When Se substituting for Br (6-fold site) in CsLi2BaBr5 (space group P4/mmm) (1 in 20) is calculated with r2SCAN+D4, the substitution energy E_sub is 3.1 eV.
When W substituting for Ti in TiIrSi (space group P31m) (1 in 9) is calculated with hybrid DFT (HSE06), the substitution energy E_sub is 2.3 eV.
We ran OFR2 on In(Mg) in Ag₂MgTeSe₄ (space group Imma) (substituted fraction x = 1/4) (remark: doubtful: it includes the strain energy of another functional's geometry) and found that its substitution energy E_sub is 1.0 eV.
When Cu(Ti) in ramsdellite TiO₂ (space group Pnma) (substituted fraction x = 1/8) is calculated with SevenNet-0 (machine-learned potential), the substitution energy E_sub is 9.1 eV.
When Au substituting for W in hP12-WB2 (space group P63/mmc) (1 in 16) is calculated with hybrid DFT (HSE06), the substitution energy E_sub is 4.1 eV.
When Se(Br) in ordered YOBr₀.₅I₀.₅ (space group P4mm) (substituted fraction x = 1/4) is calculated with SevenNet-l3i5 (machine-learned potential) (remark: doubtful: it includes the strain energy of another functional's geometry), the substitution energy E_sub is 2.0 eV.
We ran DFT (r2SCAN) on Sb substituting for Nb in a sheet of NbSn3S8 (1 in 4) and found that its substitution energy E_sub is 2.2 eV.
We ran hybrid DFT (HSE06) on Cu substituting for Pt in ZrPtSi (space group P63mc) (1 in 12) and found that its substitution energy E_sub is 2.1 eV.